First-principles data

According to HSE06 ΔSCF on r2SCAN geometries, a Zn atom (neighbours O at 1.97, 2.05, 2.05 and 2.09 Å; H at 1.72 Å; nearest metal In at 2.91 Å; 1.72 Å from the defect) at interstitial H (charge -1; as H on metal; nearest metals Zn at 1.7 Å, In at 1.8 Å, Zn at 2.8 Å, In at 2.8 Å and Ga at 2.9 Å) in amorphous-phase InGaZnO₄ (remark: not checked against measurements; a learned potential made the glass; usually not the lowest form at this charge; without the cell's charged background, about 0.2 eV higher per unit of positive charge) has a core-level Zn 2p binding-energy shift (relative to its element's mean in the defect-free film) of -0.19 eV.